Calculated properties

LaCo2Ga5 (Immm) | BLYP | volume: 18.5 Å³ per atom
GeTiZr (P4/nmm, #129) | HSE06 (remark: doubtful: the average over energy may be far from the value at the Fermi level itself, and can even change the other way) | density of states within about 0.2 eV of the Fermi level: 0.594 states/eV per atom